Simulation summary

| formula | space group | case | theory | remark | log10 of the vacancy concentration per host atom required to trap 50% of the S at 100 °C | log10 of the vacancy concentration per host atom required to trap 50% of the S at 400 °C | log10 of the vacancy concentration per host atom required to trap 50% of the S at 800 °C |
|---|---|---|---|---|---|---|---|
| RuSi (ruthenium monosilicide) | No. 221 | S trapped at a vacancy of Si | r²SCAN | not checked against measurements; the small cell strains the interstitial, raising its energy | -58.1 | -32.2 | -20.2 |